According to mTASK, MgSbAlTe4 (I-4) has a hole effective mass (harmonic mean over directions) of 0.412 m0.
At the PET-MAD-S 1.6+D3(BJ) (machine-learned potential) level, tetragonal ScB₄As₅ (I4̄) (remark: without LO-TO splitting) shows a highest optical phonon frequency at Γ of 613 cm^-1.
At the DFT-PBEsol level, rhombohedral W₂Ru₅ (R3̄m) ((0001) plane strained biaxially by +2.4%) shows a calculated VBM–CBM gap of 0.00 eV.
At the r2SCAN+D3(BJ) level, triclinic C₂₃H₁₂F₃NO₆Se₄ (P1̄) (remark: doubtful: it includes the strain energy of another functional's geometry) shows an enthalpy of formation of -0.30 eV/atom.
According to DFT-PBEsol, tetragonal vanadia (I4/mmm) (using the Nb₂O₅ cell parameters) has a magnetic moment of 0.00 μB/atom.
According to r2SCAN+rVV10, trigonal Cs₃BiAs₆Se₁₂ (P3̄) has a calculated VBM–CBM gap of 1.82 eV.
According to DFT-HSE06, tetragonal AgAlGeSe₄ (I4̄) has a calculated smallest valence-to-conduction band gap at the same k-point of 2.554 eV and a hole effective mass (harmonic mean over directions) of 1.093 m0.
At the PET-OMat-S (machine-learned potential) level, orthorhombic PtPdGe₂ (Pmn2₁) ((001) plane strained biaxially by -0.75%) shows a cell volume per atom of 16.7 Å3/atom.
According to DFT-HSE06, rhombohedral K₂FeSe₂O₆ (R3̄m) has a maximum local spin moment of 3.690 μB.
At the HISS level, trigonal CuAuAgSn₂ (P3m1) shows a near-Fermi-level density of states (DOS, window half-width ≈ 0.2 eV) of 0.333 states/eV per atom.
According to DFT-r2SCAN, Ca3HgO (Pm-3m) (on the lattice of Ca3ZnO) (remark: doubtful) has a GH of 35.84 GPa, a VRH-averaged elastic modulus E of 89.11 GPa, a single-crystal elastic constant C11 of 90.84 GPa, a single-crystal elastic constant C12 of 41.35 GPa, a Poisson's ratio from the Hill-averaged bulk and shear moduli of 0.243 and a longitudinal sound velocity vl (polycrystalline) of 4.575 km s⁻¹.
According to PET-MAD-S 1.6 (machine-learned potential), monoclinic Zn₂CdBe₄STe₆ (Cm) has an enthalpy of formation of -0.56 eV/atom.